{"compound": "amorphous multicomponent oxide with In, Ga and Zn cations in a mole ratio of 2:1:2", "system": "O atom (bonded to 2 In and 2 Zn; 2.67 Å from the defect) at an O vacancy (charge 0; the missing O was bonded to 2 In, 1 Ga and 1 Zn; nearest metals Zn at 1.5 Å, Ga at 1.6 Å, In at 2.7 Å, In at 2.7 Å and Zn at 3.2 Å)", "method": "HSE06 on r²SCAN geometries", "remark": "such values missed their lab check; a learned potential made the glass; the sign means little, as η is near 1", "¹⁷O quadrupole coupling C_Q (eQV_zz/h) [MHz]": -1.68}
{"compound": "amorphous multicomponent oxide with In, Ga and Zn cations in a mole ratio of 3:2:1", "system": "O atom (bonded to 2 In and 1 Ga; 2.77 Å from the defect) at interstitial H (charge -1; as a hydroxyl; nearest metals Ga at 2.4 Å, In at 2.8 Å, In at 3.0 Å, In at 3.2 Å and Ga at 3.2 Å)", "method": "r2SCAN", "remark": "such values missed their lab check; a learned potential made the glass; it may ionize in a larger cell; metals trap two of the electrons, and in HSE06 such forms are almost never as stable as charge +1; includes a lasting rearrangement of the glass", "¹⁷O quadrupole coupling C_Q (eQV_zz/h) [MHz]": 5.43, "quadrupolar asymmetry": 0.28}
{"compound": "amorphous multicomponent oxide with In, Ga and Zn cations in a mole ratio of 1:4:1", "system": "O atom (bonded to 2 Ga and 1 Zn; 2.96 Å from the defect) at an O vacancy (charge 0; the missing O was bonded to 2 Ga and 1 Zn; nearest metals Ga at 1.5 Å, Ga at 1.6 Å, Zn at 2.2 Å, Zn at 3.6 Å and Zn at 3.6 Å)", "method": "LAK on r²SCAN geometries", "remark": "such values missed their lab check; a learned potential made the glass", "¹⁷O quadrupole coupling C_Q (eQV_zz/h) [MHz]": 5.87}
{"compound": "amorphous In-Zn mixed oxide with a molar In-to-Zn ratio of 2:1", "system": "O atom (bonded to 4 In; 3.00 Å from the defect) at an O vacancy (charge 0; the missing O was bonded to 3 In and 1 Zn; nearest metals In at 1.2 Å, In at 2.2 Å, In at 2.4 Å, Zn at 2.6 Å and In at 3.6 Å)", "method": "HSE06 on r²SCAN geometries", "remark": "such values missed their lab check; a learned potential made the glass; it may ionize in a larger cell", "¹⁷O quadrupole coupling C_Q (eQV_zz/h) [MHz]": -2.12}
{"compound": "amorphous In-Ga mixed oxide with a molar In-to-Ga ratio of 1:1", "system": "O atom (bonded to 2 In and 2 Ga at 1.95 to 2.28 Å), sample 5, generated by quenching, no defect introduced", "method": "r2SCAN", "remark": "such values missed their lab check; a learned potential made the glass", "¹⁷O quadrupole coupling C_Q (eQV_zz/h) [MHz]": 1.91, "quadrupolar asymmetry": 0.56}
{"compound": "amorphous Ga-Zn oxide (Ga:Zn = 1:2)", "system": "O atom (bonded to 2 Ga and 1 Zn at 1.86 to 1.96 Å) (the lower in coupling of 2 such), defect-free, quenched sample 5", "method": "r2SCAN", "remark": "such values missed their lab check; a learned potential made the glass", "¹⁷O quadrupole coupling C_Q (eQV_zz/h) [MHz]": 4.86, "quadrupolar asymmetry": 0.84}
{"compound": "amorphous multicomponent oxide with In, Ga and Zn cations in a mole ratio of 3:1:1", "system": "O atom (bonded to 2 In and 1 Zn; 3.30 Å from the defect) at interstitial H (charge +1; as a hydroxyl; nearest metals In at 2.6 Å, Ga at 2.7 Å, In at 2.7 Å, In at 2.8 Å and In at 2.8 Å)", "method": "r2SCAN", "remark": "such values missed their lab check; a learned potential made the glass", "¹⁷O quadrupole coupling C_Q (eQV_zz/h) [MHz]": 5.79, "quadrupolar asymmetry": 0.53}
{"compound": "amorphous multicomponent oxide with In, Ga and Zn cations in a mole ratio of 5:1:3", "system": "O atom (bonded to 2 In and 2 Zn; 3.65 Å from the defect) at an O vacancy holding one H (charge +1; as H on metal; the missing O was bonded to 2 In and 2 Zn; nearest metals Zn at 1.8 Å, In at 2.2 Å, In at 2.2 Å, Zn at 2.9 Å and Zn at 3.5 Å)", "method": "HSE06 on r²SCAN geometries", "remark": "such values missed their lab check; a learned potential made the glass", "¹⁷O quadrupole coupling C_Q (eQV_zz/h) [MHz]": 2.16}